Calculated properties

r2SCAN run on orthorhombic NbMg₂N₃ (No. 36), (100)-oriented surface finished: ionization energy = 4.9 eV
rev-vdW-DF2 run on monoclinic FeSbSe (No. 14) finished: density = 7.86 g/cm³, energy above competing phases = -79 meV/atom; vs measured: density = 7.65 g/cm³ (arsenopyrite type, 298 K, X-ray density)
r2SCAN run on C40 NbSi₂, (224̄3)-oriented surface finished: surface energy = 2.2 J/m2
r2SCAN run on tetragonal Mn₂Sb (remark: the magnetic order is undecided) finished: largest atomic moment = 4.24 μB, magnetisation = 0.18 T, size of the spin polarisation at Fermi level = 52 %, lead of parallel spins over the best other order = -70 meV per magnetic atom; vs measured: ordered moment = 3.87 μB (Cu2Sb type, for Mn, site M(II)), saturation magnetisation = 0.29 T (293 K)
Meep, on r2SCAN run on cubic NiBiSe (No. 198) finished: contrast of the mask's dense lines = 94.4 %, mask's difference in best focus between two pitches = 7.8 nm
isotropic Eliashberg theory in r2SCAN run on Sr2Ag5Ga5 (Pmmm) finished: superconducting temperature by isotropic Eliashberg theory = 2.2 K
linear response in r2SCAN run on orthorhombic NdB (No. 63) finished: electron-phonon coupling λ = 0.50
r2SCAN run on orthorhombic PtHo (No. 62) finished: density = 13.90 g/cm³, energy above competing phases = -96 meV/atom, states at Fermi level = 0.52 per eV per atom
PBEsol run on delta-WN (P-6m2) finished: shear modulus = 177 GPa, Young's modulus = 464 GPa; vs measured: WN (phase not stated): Young's modulus = 390 GPa (single crystal)
r2SCAN+U run on orthorhombic TiMnCa₂O₅ (No. 46) finished: volume = 13 Å³/atom
r2SCAN run on tetragonal Ni₄LaP₃ (No. 123) finished: density = 6.64 g/cm³, energy above competing phases = 57 meV/atom, cohesive energy = 4.91 eV/atom, states at Fermi level = 0.79 per eV per atom
r2SCAN run on orthorhombic InPtSr (No. 62), (112)-oriented surface finished: surface energy = 0.8 J/m2
optB86b-vdW run on Ba2Ga (C2/m) finished: formation energy = -0.3 eV/atom
Meep, on r2SCAN run on Fe4CoGa (P4/mmm) finished: wire-grid extinction ratio at 248 nm = 19.4 dB, wire-grid transmittance at 248 nm = 43 %
r2SCAN run on tetragonal Nb₄CsO₅F (No. 123) finished: shear modulus = 99 GPa, Young's modulus = 243 GPa
r2SCAN run on TiTaN (P4/nmm) finished: formation energy = -1.2 eV/atom